| Formula | System | Functional | Remark | ⁷¹Ga quadrupolar coupling constant C_Q [MHz] |
|---|---|---|---|---|
| amorphous InGaZnO4 | Ga atom (bonded to 5 O; 2.94 Å from the defect) at interstitial H (charge +1; as a hydroxyl; nearest metals Ga at 2.5 Å, In at 2.6 Å, In at 2.7 Å, In at 2.9 Å and Ga at 2.9 Å) | LAK on r2SCAN geometries | such values missed their lab check; a learned potential made the glass; includes a lasting rearrangement of the glass; the sign means little, as η is near 1 | -10.5 |